At the PBE0-D3(BJ)//ωB97X-D3(BJ) level, the gas-phase dissociative electron attachment e⁻ + TaCl2Br → TaClBr⁻ + Cl (remark: not checked against measurements; a ground state's spin is unsure) shows a thermochemical threshold at 0 K of 3.35 eV. According to DFT-r2SCAN, diffusion of the Al vacancy along the coincidence interface of NiAl(110) with Ta-terminated WC-type TaN(0001) (coincidence-site match of 13:20 surface cells, θ = 16.1°, TaN strain 1.5%, -0.6%) (remark: this method missed its lab check; an idealized interface; may depend on the cell's width) has an E_seg relative to the same defect in bulk NiAl (negative = bound) of -1.34 eV. According to transition-state theory on r2SCAN+rVV10, the reaction MoOF4 → MoF4* + O* on bare Co(0001) (0.84 nm² cell, gas at 10 Pa) (remark: this method missed its lab check on sticking probabilities; a higher saddle may lie on the way; a lower path may exist; a structure isn't fully relaxed; the adsorbed molecule has a nearly broken bond; with estimated vibrations) has a log10 of the prefactor of the reaction from the adsorbed state in s⁻¹ at 250 °C of 13.1 and a log10(k/s⁻¹) from the adsorbed state at 250 °C of 5.2. According to transition-state theory on rev-vdW-DF2//r2SCAN+rVV10, the reaction Et2S → C4H9S* + H* (by C-H scission, with the H going to the surface's N; Et2S = diethyl sulfide) on TiN(100) (clean surface) (1.16 nm² supercell, gas pressure 10 Pa) (remark: this method missed its lab check on sticking probabilities; with estimated vibrations) has a log10(k/s⁻¹) from the adsorbed state at 250 °C of 3.5. According to rev-vdW-DF2//r2SCAN+rVV10, Si2Cl6 on an unsupported h-BN monolayer (intact molecule, surface coverage 0.74 nm^-2) (remark: not checked against measurements) has an adsorption energy E_ads (negative = exothermic) of -0.44 eV. At the rev-vdW-DF2 level, pseudomorphic Ti/Pd(111) (remark: the same calculation in r2SCAN+rVV10 missed its lab check on wetting) shows a formation energy per atom of monolayer 1 relative to the unstrained bulk metal (negative = wetting) of -0.29 eV, an energy change per atom on transferring metal from its unstrained bulk to monolayer 2 of -0.11 eV, an energy change per atom on transferring metal from its unstrained bulk to monolayer 3 of 0.12 eV, an energy per unit area to cover the bare substrate with one monolayer taken from the bulk metal of -0.70 J m⁻², an adsorption energy per atom of the first monolayer, free-atom reference (positive = exothermic) of 5.67 eV and an energy change per atom on swapping the first monolayer with the substrate's outermost layer of -1.21 eV. At the harmonic transition-state theory on optB88-vdW//rev-vdW-DF2 level, the reaction CH3OH* → CH3* + OH* on Sc/Si-terminated ScSi(010) (axes c < a < b) (remark: the same calculation in rev-vdW-DF2 missed its lab check on barriers) shows a log10 of the reactive sticking coefficient at 300 °C of -1.0. At the ωB97M-V//ωB97X-D3(BJ) level, the gas-phase dissociation VO(OH)2⁻ → V(OH)2 + O⁻ (remark: not checked against measurements; unsure, as CCSD(T) disagrees) shows a D(0 K) of 5.64 eV. According to a mean-field microkinetic model on optB88-vdW//rev-vdW-DF2 (worse than guessing on published processes), thermal atomic layer deposition of IrAl on the Al/Ir-terminated IrAl(110) surface with Ir(acac)(CO)2 followed by Al(CH3)2Cl and then H2 (doses: 10 Pa for 2 s then 100 Pa for 10 s then 100 Pa for 10 s, with 5 s purges, acac: acetylacetonate) (remark: this model missed its lab check; growth from the precursor alone may be false; the model has no sink for the precursor's carbon, so any that stays limits growth; no sign that the precursor is stable; some by-products' volatility is assumed) has a highest temperature of the ALD window, scanned from 50 to 400 °C of 400 °C. According to LAK on r2SCAN geometries, an In atom (neighbours O at 2.05, 2.09, 2.09 and 2.15 Å; H at 1.85 Å; nearest metal Ga at 2.91 Å; 1.85 Å from the defect) at interstitial H (charge 0; as H on metal; nearest metals In at 1.8 Å, Ga at 3.0 Å, Ga at 3.6 Å, Zn at 3.6 Å and Zn at 4.3 Å) in reduced-density amorphous InGaZnO4 (ρ = 4.75 g cm⁻³) (remark: a learned potential made the glass; the structure isn't a minimum in HSE06; the isotropic part lacks core polarization; this form is never the stable one in HSE06) has an isotropic hyperfine interaction with the indium-115 nucleus of -894 MHz, a principal ¹¹⁵In hyperfine coupling constant of least magnitude of -865 MHz, an intermediate-magnitude principal value of the ¹¹⁵In hyperfine tensor of -888 MHz and a ¹¹⁵In A-tensor principal value (largest by absolute value) of -928 MHz. According to rev-vdW-DF2, the reaction (MeCp)* + O* → cyclo[C(CH2)CHCHCHCH]* + OH* on Ru(0001) (remark: this method missed its lab check) has an E_a relative to separately adsorbed reactants of 1.25 eV. At the DFT-r2SCAN level, an In atom (neighbours O at 2.05, 2.09, 2.10 and 2.16 Å; nearest metal Ga at 3.17 Å; 2.1 Å from the defect) at an O vacancy (charge +2; the missing O was bonded to 2 In, 1 Ga and 1 Zn; nearest metals In at 2.1 Å, Ga at 2.2 Å, Zn at 2.5 Å, Zn at 3.6 Å and In at 3.6 Å) in amorphous 1:3:2 indium-gallium-zinc oxide (remark: not checked against measurements; a learned potential made the glass; without the cell's charged background, about 0.2 eV higher per unit of positive charge; with the core hole its sign may differ) shows an In 1s BE shift (initial state only) vs. mean In BE of the defect-free film of 0.40 eV and an initial-state In 1s core-level binding energy shift relative to the same atom in the defect-free structure of 0.51 eV. At the HSE06-D3(BJ)//r2SCAN+rVV10 level, the reaction Hf(NMe2)4 → HfC8H24N4(H)* (in which the surface's O-H bond parts, with what it took from the surface in brackets; Hf(NMe2)4 = tetrakis(dimethylamido)hafnium) at a full inhibitor layer of trimethoxy(phenyl)silane (bound by SiPh(OMe)3 + H* → SiC8H11O2* + CH4O; 2.5 per nm²) on a-HfO2 with an OH site density of 6.7 sites/nm² (slab cell with a surface area of 1.19 nm²) (remark: not checked against measurements; a product has no bond to the surface, and might desorb; a surface atom is drawn up, over an unknown barrier; one patch of a glass that a learned potential made) shows an E(adsorbed products) − E(separated reactants) of 0.81 eV. According to rev-vdW-DF2, a 6-atom Cu cluster on bare bixbyite In2O3(111) (lowest total energy among the structures sampled, no cluster-surface reaction) (remark: the same calculation in r2SCAN+rVV10 missed its lab check) has a cluster binding energy per atom vs. separated adatoms on the surface (positive = bound) of 0.08 eV, an energy required to detach a single atom from the cluster onto the bare surface as an isolated adatom of 0.39 eV, an energy per atom relative to the bulk metal of 0.83 eV, an E_bind per atom, free-atom reference (positive = stable) of 2.77 eV and a dissociation energy into adsorbed 3-atom and 3-atom clusters of 0.65 eV. According to DD-RSH-CAM, Si on O's site in monoclinic ZrO2 (P21/c) (on the 4e site with 3 Zr + 1 O neighbours at a mean 2.21 Å) has a nearest-neighbour Si–Zr distance, charge state -4 of 2.44 Å and a Si off-site displacement, q = -4 of 1.27 Å. According to rev-vdW-DF2, adsorbed SiCl2I2 on Ni/Si-terminated NiSi(111) has a nearest surface Si distance from adsorbate I of 3.14 Å, a d_max(Cl-Si) within the adsorbate of 2.05 Å and a d_max(Si-I) within the adsorbate of 2.49 Å.